Computed values

* SiI₃N(CH₃)₂–MoSi₂(110) adsorption system (tetragonal substrate, molybdenum/silicon surface termination): detailed balance with unit sticking on rev-vdW-DF2 (remark: this method missed its lab check on binding energies) log10 of the desorption rate constant in s⁻¹ (200 °C) -11.8, log10 of the desorption rate constant in s⁻¹ (300 °C) -6.6, log10 of the desorption rate constant in s⁻¹ (400 °C) -3.0
* monoclinic ZrO₂, boron interstitial, lowest-energy state along the hop path: DFT-PBEsol (remark: a rival form or path lies close; not checked against measurements) relaxation volume (charge +3, Fermi level at the valence band top) 3.3 Å³, relaxation volume (charge +3, Fermi level at the conduction band bottom) 6.2 Å³
* aqueous-phase [Ru(P₂O₇)(H₂O)₄]−, octahedral, doublet, ligand bound by 2 phosphoryl O; ligand, in any protonation state: pyrophosphate: B3LYP-D4/C-PCM with no outer waters shortest bond length from Ru to the ligand's phosphoryl O 1.984 Å, longest bond length from Ru to the ligand's phosphoryl O 2.006 Å, shortest bond length from Ru to water 2.092 Å, longest bond length from Ru to water 2.106 Å
* tetragonal polymorph of Hf₀.₅Zr₀.₅O₂ (P42/nmc) with 3.12% of its cation sites taken by Ga and 3.12% by Ta, σ = 0, single SQS configuration, Hf₁₅Zr₁₅GaTaO₆₄: HSE06 on r²SCAN+rVV10 geometries (remark: not checked against measurements) calculated band gap (counting any defect levels) 5.60 eV